| Crystal | Symmetry | System | Theory | Remark | Result |
|---|---|---|---|---|---|
| GeSi3C3Sn | C2 | +4.5% biaxial strain in the (001) plane, other dimensions held | PBEsol | doubtful: the gap is so narrow that the bands may be inverted | hole mass (harmonic mean over directions) 0.506 m_e |
| yttrium indate | R3c | - | PBEsol | - | hole mass (harmonic mean over directions) 2.042 m_e; shear modulus (Hill average) 56.95 GPa; Young's modulus (Hill average) 151.6 GPa; elastic constant C11 259.2 GPa; elastic constant C12 145.0 GPa; elastic constant C13 102.0 GPa |
| GeSiN2O | Cm | - | PBE+D3 | doubtful | hole mass (harmonic mean over directions) 2.667 m_e |
| AuGaAsCl | I212121 | - | rSCAN | - | hole mass (harmonic mean over directions) 0.349 m_e |
| RbKH4N2 | Pm | - | PBEsol | doubtful | hole mass (harmonic mean over directions) 1.464 m_e |
| AlB2N2P | Amm2 | - | mBJ | doubtful | hole mass (harmonic mean over directions) 0.728 m_e |
| Al2AsSb | R3m | - | WC | - | hole mass (harmonic mean over directions) 0.194 m_e; shear modulus (Hill average) 33.50 GPa; Young's modulus (Hill average) 85.00 GPa; elastic constant C11 110.5 GPa; elastic constant C12 37.86 GPa |
| W2MoO9 | Cmmm | - | PBE | doubtful: the gap is so narrow that the bands may be inverted | hole mass (harmonic mean over directions) 1.926 m_e |
| YAlN2 | P4/mmm | - | PBE+D2 | - | hole mass (harmonic mean over directions) 0.189 m_e |
| Li2TaNbO6 | R3 | -1.6% biaxial strain in the (0001) plane | LDA | - | hole mass (harmonic mean over directions) 2.198 m_e; energy relative to the unstrained cell 4.508 meV/atom; mean in-plane stress, positive in tension -4.074 GPa |
| Mg3HgSTe3 | Pmm2 | +0.5% uniaxial strain along [100] | PBE | - | hole mass (harmonic mean over directions) 0.328 m_e |
| ScGe2SbTe5 | P3m1 | - | GLLB-SC | - | hole mass (harmonic mean over directions) 0.170 m_e |
| Cs6ZnSnSe6 | Cm | - | PBE | doubtful | hole mass (harmonic mean over directions) 5.362 m_e |
| sodium iodide | Fm-3m | - | AM05 | - | hole mass (harmonic mean over directions) 0.802 m_e |
| wolframite nickel tungsten oxide | - | -0.75% biaxial strain in the (001) plane | PBE | doubtful | hole mass (harmonic mean over directions) 1.726 m_e |
| Li8TiO6 | R-3 | at 9 GPa | PBEsol | - | hole mass (harmonic mean over directions) 1.171 m_e |
| ZnAl2ZrN4 | Pm | at 3 GPa | GLLB-SC | doubtful | hole mass (harmonic mean over directions) 6.334 m_e |
| NaMg4LaSb4 | P2/m | on the lattice of NaMg4LaBi4 | PBEsol | - | hole mass (harmonic mean over directions) 0.234 m_e |
| Sn9Si3O16 | C222 | - | PBEsol | - | hole mass (harmonic mean over directions) 1.537 m_e |
| ZrSi4GeN8 | I-4 | -0.8% biaxial strain in the (001) plane | PBE | doubtful | hole mass (harmonic mean over directions) 2.161 m_e |
| Mo4SSe7 | P3m1 | +0.5% biaxial strain in the (0001) plane | PBE+D3(BJ) | - | hole mass (harmonic mean over directions) 1.024 m_e; energy relative to the unstrained cell 0.557 meV/atom; mean in-plane stress, positive in tension 1.107 GPa |
| Zn4S3Se | Pm | - | PBEsol | - | hole mass (harmonic mean over directions) 0.380 m_e |
| Pb2TiSnO6 | Fm-3m | - | PBEsol | doubtful | hole mass (harmonic mean over directions) 1.503 m_e |
| P2TaNbO8 | Pm | - | optB88-vdW | doubtful | hole mass (harmonic mean over directions) 4.015 m_e |
| SnGeO2 | Cm | - | rev-vdW-DF2 | - | hole mass (harmonic mean over directions) 1.093 m_e |
| HfSi3O8 | P2 | - | PBE | doubtful | hole mass (harmonic mean over directions) 1.981 m_e |
| CdMg3O4 | P3m1 | +5.4% shear strain between [0001] and [11-20] | PBE | - | hole mass (harmonic mean over directions) 1.197 m_e; energy relative to the unstrained cell 4.200 meV/atom; shear stress 1.869 GPa |
| YIn3O6 | R3 | - | r2SCAN+rVV10 | doubtful | hole mass (harmonic mean over directions) 3.126 m_e |
| alpha-NaAlO2 | R-3m | - | LDA | doubtful | hole mass (harmonic mean over directions) 2.139 m_e |
| RbBSe3 | P21/c | +1.6% biaxial strain in the (100) plane, other dimensions held | r2SCAN+D3(BJ) | - | hole mass (harmonic mean over directions) 1.354 m_e |
| Ru4GeSi3 | R3 | - | SCAN | doubtful: the gap is so narrow that the bands may be inverted | hole mass (harmonic mean over directions) 1.496 m_e |
| CuInSn2P4 | I-4 | - | PBE | doubtful: the gap is so narrow that the bands may be inverted | hole mass (harmonic mean over directions) 0.073 m_e |